Computed values

germanium-I, Cu on a lattice site (Cu_{Ge}), experimental lattice parameters, q = -2, S = 1/2, approximately Cs symmetry; hybrid DFT (HSE06) (remark: probably depends on the cell's size; sensitive to the k-mesh); net spin on all the Cu atoms: 0.17 electrons; net spin on all the Ge atoms: 0.83 electrons
hexagonal lanthanum oxide (space group P-3m1), Cu substituting for La (Cu_{La}), spin-1/2 center with charge -1, near-Cs symmetry; PBEsol on HSE06 geometries; net spin on all the Cu atoms: 0.52 electrons; net spin on all the La atoms: 0.02 electrons; net spin on all the O atoms: 0.46 electrons